At the MACE-MPA-0 (machine-learned potential) level, RuCo2PtAl4 (R-3m) shows a lowest zone-center optical phonon frequency (negative if imaginary) of 100.2 cm^-1.
At the PBEsol level, intermetallic La2AgCu (P4/mmm, No. 123) shows a lowest zone-center optical phonon frequency (negative if imaginary) of 68.83 cm^-1.
At the MACE-MPA-0 (machine-learned potential) level, ScPt3Ga3 (R-3) shows a lowest zone-center optical phonon frequency (negative if imaginary) of 58.83 cm^-1.
At the PET-OMAD-S (machine-learned potential) level, intermetallic AuAg4 (R-3m, No. 166) shows a lowest zone-center optical phonon frequency (negative if imaginary) of 42.40 cm^-1.
According to MACE-MPA-0 (machine-learned potential), intermetallic Sc4Ru3Fe (I4/mmm, No. 139) has a lowest zone-center optical phonon frequency (negative if imaginary) of 91.73 cm^-1.
According to PBEsol, MnCo3B2 (Fmm2) has a lowest zone-center optical phonon frequency (negative if imaginary) of 182.8 cm^-1.
According to MACE-MPA-0 (machine-learned potential), Cu2NiAsS4 (I-42m, No. 121) has a lowest zone-center optical phonon frequency (negative if imaginary) of 77.69 cm^-1.
According to MACE-MPA-0 (machine-learned potential), intermetallic Y5RuIr4 (P4/mmm, No. 123) has a lowest zone-center optical phonon frequency (negative if imaginary) of 41.38 cm^-1.
At the EAM (force field) level, intermetallic Zr2AuAg (P4/mmm, No. 123) shows a lowest zone-center optical phonon frequency (negative if imaginary) of 63.24 cm^-1.
According to PBEsol, CsVCl6 (F-43m) has a lowest zone-center optical phonon frequency (negative if imaginary) of 37.28 cm^-1.
At the MACE-MPA-0+D3(BJ) (machine-learned potential) level, SrZnOTe (Cmc2_1, No. 36) shows a lowest zone-center optical phonon frequency (negative if imaginary) of 32.76 cm^-1.
According to PBEsol, intermetallic Pt7Ag5 (C2/m, No. 12) has a lowest zone-center optical phonon frequency (negative if imaginary) of 68.83 cm^-1.
According to PBEsol, CdSbO2Cl (P21/m) has a lowest zone-center optical phonon frequency (negative if imaginary) of 68.55 cm^-1.
At the PET-OMat-S (machine-learned potential) level, Ta3MoSi2 (tantalum molybdenum silicide) (Fmm2, No. 42) shows a lowest zone-center optical phonon frequency (negative if imaginary) of 110.1 cm^-1.
According to MACE-MPA-0 (machine-learned potential), LaYSbO2 (I4mm, No. 107) has a lowest zone-center optical phonon frequency (negative if imaginary) of 52.49 cm^-1.
According to EAM (force field), Ni7Cu3 (C2/m) has a lowest zone-center optical phonon frequency (negative if imaginary) of 110.9 cm^-1.
At the PBEsol level, half-Heusler TiNiGe shows a lowest zone-center optical phonon frequency (negative if imaginary) of 246.6 cm^-1, an average ε∞ of 21.69, a static refractive index n(0) averaged over directions of 4.657 and a birefringence (ne − no) of 0.000.
At the PBEsol level, Cu2CdIn2Se5 (copper cadmium indium selenide) (Cm, No. 8) shows a lowest zone-center optical phonon frequency (negative if imaginary) of 35.80 cm^-1.
According to PBEsol, intermetallic LaPd2Au (Pmma, No. 51) has a lowest zone-center optical phonon frequency (negative if imaginary) of 27.48 cm^-1.
At the MACE-MPA-0 (machine-learned potential) level, intermetallic Sc5In2Al (I4/mmm, No. 139) (remark: doubtful: it relaxed to a cell whose proportions differ from the given one's by over 8%) shows a lowest zone-center optical phonon frequency (negative if imaginary) of 108.6 cm^-1.
At the SevenNet-0 (machine-learned potential) level, intermetallic Rh5Zn (P4/mmm, No. 123) shows a lowest zone-center optical phonon frequency (negative if imaginary) of 59.39 cm^-1.
According to SevenNet-0 (machine-learned potential), intermetallic TiMoSn (I4/mmm, No. 139) has a lowest zone-center optical phonon frequency (negative if imaginary) of 42.92 cm^-1.
At the PET-OMat-S (machine-learned potential) level, intermetallic Mg5MnPt6 (Immm, No. 71) shows a lowest zone-center optical phonon frequency (negative if imaginary) of 77.89 cm^-1.
According to rev-vdW-DF2, GaAlSe3 (gallium aluminum selenide) (C2/m, No. 12) has a lowest zone-center optical phonon frequency (negative if imaginary) of 38.62 cm^-1.